{"formula": "NiSnSe4", "sg": "#12", "xc": "r2SCAN+rVV10", "average Bader volume of Ni [Å^3]": 10.8, "average Bader volume of Sn [Å^3]": 16.4, "average Bader volume of Se [Å^3]": 26.2}
{"formula": "Ti2Rh2In", "sg": "#127", "xc": "DFT (r2SCAN)", "Drude plasma frequency [eV]": 3.67, "root-mean-square Fermi velocity [×10⁵ m/s]": 3.23, "ρ·λ [×10⁻¹⁶ Ω m²]": 13.4, "smallest principal plasma frequency [eV]": 3.47, "ħω_p (max) [eV]": 4.02, "resistivity–mean free path product along the best axis [×10⁻¹⁶ Ω m²]": 12.7}
{"formula": "BiAlTeO6", "sg": "#149", "xc": "r2SCAN + SOC", "r2SCAN gap with SOC [eV]": 2.51}
{"formula": "Nb2Se3", "sg": "P21/m", "xc": "DFT (r2SCAN)", "ε2^inter(0.5 eV)": 32, "ε2^inter(0.75 eV)": 19, "ε2^inter(1 eV)": 16, "ε2^inter(1.25 eV)": 10, "ε2^inter(1.5 eV)": 6.8, "ε2^inter(2 eV)": 11}